{"compound": "reaction MoO2(acac)2* + O* → MoO2(CH3C(O)CHC(CH2)O)(acac)* + OH* on Mo(321)", "system": "acac: acetylacetonate", "method": "rev-vdW-DF2", "remark": "this method puts whole depositions too far uphill", "ΔE_rxn (species adsorbed separately) [eV]": -0.70}
{"compound": "reaction HCOOH* → HCO* + OH* on Rh(211) precovered with 1.7 hfac per nm²", "system": "1.78 nm² cell, hfac: hexafluoroacetylacetonate", "method": "RPBE//rev-vdW-DF2", "remark": "not checked against measurements; the layer has a lower arrangement that the search missed; the search may have missed a lower arrangement of the layer", "ΔE_rxn (species adsorbed separately) [eV]": -0.49}
{"compound": "hydroxylated anatase TiO2(001) with 4.7×10¹⁴ cm⁻² terminal OH groups", "system": "reaction O-H* + O-Ti(OMe)3* → (O)2Ti(OMe)2* + MeOH (later ligand exchange; following O-H* + Ti(OMe)4 → O-Ti(OMe)3* + MeOH; the grafted Ti is bonded to one O and one OH of the surface), surface cell area 1.28 nm²", "method": "rev-vdW-DF2//r2SCAN+rVV10", "remark": "not checked against measurements", "ΔEr at the best site identified, products at infinite separation [eV]": 0.69}
{"compound": "CO2* dissociation to CO* + O* on the Al/Co termination of CoAl(110), CO-precovered at 6.6 nm⁻²", "system": "0.91 nm² surface supercell", "method": "optB88-vdW//rev-vdW-DF2", "remark": "not checked against measurements; the layer rearranges into a higher form than its reference, and a lower one may exist", "ΔE_rxn (species adsorbed separately) [eV]": -1.43}
{"compound": "Hf(CH3)* + CH2* formation from Hf(CH2)(CH3)* on the (210) plane of HfSi with a terminating Si layer (unit cell edges b < c < a)", "method": "RPBE//rev-vdW-DF2", "remark": "this method puts whole depositions too far uphill", "ΔE_rxn (species adsorbed separately) [eV]": 0.43}
{"compound": "the reaction Al(acac)Cl2* → AlCl2* + acac* on Al-terminated NiAl(100)", "system": "acac: acetylacetonate", "method": "RPBE//rev-vdW-DF2", "remark": "this method puts whole depositions too far uphill; an adsorbate has partly split", "ΔE_rxn (species adsorbed separately) [eV]": 0.30}
{"compound": "Mo(PF3)3* dissociation to Mo(PF3)2* + PF3* on β-Mo2N(001) (Mo/N termination)", "method": "rev-vdW-DF2", "remark": "this method puts whole depositions too far uphill", "ΔE_rxn (species adsorbed separately) [eV]": -0.15}
{"compound": "α-quartz SiO2(0001) with 9.7 F per nm²", "system": "etch step (*O)2SiF2 + ClF3(g) → (*O)SiF3 + *OClF2 (ClF3 breaking the Si-O back bond), 1.44 nm² cell", "method": "ωB97M-V//r2SCAN+rVV10", "remark": "not checked against measurements", "lowest reaction energy found among the sites, separated reactants to product [eV]": 0.23}
{"compound": "CHC(O)CHC(O)O + O → CC(O)CHC(O)O + OH reaction with all species adsorbed on Pt(111)", "method": "optB88-vdW//rev-vdW-DF2", "remark": "not checked against measurements", "ΔE_rxn (species adsorbed separately) [eV]": 0.14}
{"compound": "BH3 + Cl → BH2 + HCl reaction with all species adsorbed on W(110)", "method": "r2SCAN+rVV10//rev-vdW-DF2", "remark": "not checked against measurements", "ΔE_rxn (species adsorbed separately) [eV]": 2.25}
{"compound": "reaction SiHN(C(CH3)(NCH3))(CH3)* → SiN(C(CH3)(NCH3))(CH3)* + H* on Ni/Si-terminated NiSi(010) (axes b < a < c)", "method": "RPBE//rev-vdW-DF2", "remark": "not checked against measurements", "ΔE_rxn (species adsorbed separately) [eV]": -0.75}
{"compound": "reaction Zr(CH3)* + H* → Zr* + CH4* on Si-terminated ZrSi2(021) (axes c < a < b)", "method": "r2SCAN+rVV10//rev-vdW-DF2", "remark": "this method puts whole depositions too far uphill", "ΔE_rxn (species adsorbed separately) [eV]": 0.45}